a-InGaZnO₄, O atom (neighbours Zn at 1.95 Å (which has 5 O), Ga at 2.06 Å (5 O), In at 2.10 Å (5 O), In at 2.21 Å (6 O); 2.57 Å from the defect) at an O vacancy with one H 2.9 Å away (charge 0; as H on metal; the missing O was bonded to 3 In and 1 Ga; the metals nearest to the vacant site are In at 1.8 Å, In at 2.2 Å, Ga at 2.2 Å, In at 3.4 Å and In at 3.6 Å)
functional: LAK on r2SCAN geometries
remark: not checked against measurements; a learned potential made the glass; it may ionize in a larger cell; this form is never the stable one in HSE06
isotropic ¹⁷O hyperfine coupling: -33.4 MHz
principal ¹⁷O hyperfine value (smallest in size): -24.0 MHz
principal ¹⁷O hyperfine value (middle in size): -24.4 MHz
principal ¹⁷O hyperfine value (largest in size): -51.6 MHz